First-principles data

BEEF-vdW on rescaled rev-vdW-DF2 geometries run on outward diffusion of C at the Sc-terminated ScSi(010) surface, axes c < a < b, 1.7 C atoms/nm², from its most stable site 2.15 to 4.3 Å deep to that up to 2.15 Å deep (remark: not checked against measurements; run without spin, though it may be magnetic) finished: overall barrier (without zero-point energy) = 1.53 eV
BEEF-vdW on rescaled rev-vdW-DF2 geometries run on inward migration of atomic carbon at the (111) surface of molybdenum, 1.9 C atoms/nm², from the lowest-energy site within 2.15 Å below the surface to the lowest-energy site at a depth of 2.15–4.3 Å (remark: the same calculation in rev-vdW-DF2 missed its lab check) finished: overall barrier (without zero-point energy) = 1.62 eV
rev-vdW-DF2//r2SCAN+rVV10 run on amorphous SiO2 surface with 4.1 fluorine atoms per square nanometer, etch step (*O)SiF3 + FNO(g) → *ONO + SiF4(g) (FNO breaking the last Si-O back bond; once the site has reacted with 2 HF), initial d(Si-F) = 1.56, 1.57, 1.57 Å and d(Si-O) = 1.60 Å at the reacting Si, 1.60 Å bond broken, cell area 1.45 nm² (remark: r2SCAN+rVV10 missed its lab check on barriers; a better way to the gas may need less; a lower path may exist; one patch of a glass that a learned potential made; one site of one small amorphous model; the surface is metastable, as it has a lower form) finished: overall barrier (largest rise from any state to a later one, desorption included) = 0.60 eV
r2SCAN+rVV10 run on (10-10) surface of ruthenium carrying 6.5 Cl per nm² on the terrace, etch step *RuO3 + *Cl → RuO3Cl(g) (the Ru is an adatom, and takes Cl from the terrace), lateral cell area of 0.92 nm² (remark: not checked against measurements; a higher saddle may lie on the way; r2SCAN+rVV10's magnetism here may be an artefact; the open-shell product is less sure) finished: overall barrier (largest rise from any state to a later one, desorption included) = 6.32 eV